r2SCAN predicts that ZnHg3SSeTe2 [Fmm2] has a density of 7.218 g/cm³, a mean distance to the nearest neighbour of 2.573 Å, a lattice constant a of 8.765 Å, a lattice constant b of 8.846 Å, a lattice constant c of 24.53 Å and a mean distance from Zn to its 4 nearest neighbours of 2.532 Å. r2SCAN predicts that Cu3AgHf2P4 (copper silver hafnium phosphide) [Cm] has a density of 8.089 g/cm³, a mean distance to the nearest neighbour of 2.390 Å, a lattice constant a of 14.20 Å, a lattice constant b of 3.830 Å, a lattice constant c of 6.650 Å and a β of the conventional cell of 117.8 °. PBEsol gives LiSrMgSiN3 [C2/m] a density of 3.647 g/cm³, a mean distance to the nearest neighbour of 1.968 Å, a lattice constant a of 5.728 Å, a lattice constant b of 9.912 Å, a lattice constant c of 6.118 Å and a β of the conventional cell of 97.76 °. PBEsol predicts that Cd2Mg3ZnO6 (cadmium magnesium zinc oxide) [Cm] has a density of 4.863 g/cm³, a mean distance to the nearest neighbour of 2.008 Å, a lattice constant a of 18.04 Å, a lattice constant b of 3.376 Å, a lattice constant c of 5.148 Å and a β of the conventional cell of 90.06 °. r2SCAN gives Co3IrAlGa3 intermetallic [Pmmm] a density of 10.36 g/cm³, a mean distance to the nearest neighbour of 2.459 Å, a lattice constant a of 2.930 Å, a lattice constant b of 4.077 Å, a lattice constant c of 8.125 Å and a mean distance from Al to its 8 nearest neighbours of 2.493 Å. HSE06 predicts that BaAu2SnSe3S [P1] has a density of 6.436 g/cm³, a mean distance to the nearest neighbour of 2.511 Å, a lattice constant a of 6.864 Å, a lattice constant b of 6.763 Å, a lattice constant c of 6.750 Å and a mean distance from S to its 2 nearest neighbours of 2.375 Å. PBEsol gives MnFe [P-3m1] a density of 9.055 g/cm³, a mean distance to the nearest neighbour of 2.274 Å, a lattice constant a of 3.819 Å, a lattice constant c of 4.824 Å, a mean distance from Fe to its 11 nearest neighbours of 2.439 Å and a mean distance from Mn to its 11 nearest neighbours of 2.438 Å. PBEsol predicts that trigonal Rb2GeF6 has a density of 4.213 g/cm³, a mean distance to the nearest neighbour of 2.072 Å, a lattice constant a of 5.824 Å, a lattice constant c of 4.798 Å and a mean distance from Rb to its 12 nearest neighbours of 2.989 Å. As measured, it has a = 5.83, c = 4.8 Å (J1_13 type).